Calculated properties

formula & symmetry & theory & minimum optical phonon frequency ω$_{min}$ at the Γ point (imaginary modes negative) [cm-1] \\
\hline
Ba3NP & P63/mmc & HISS & -34.45 \\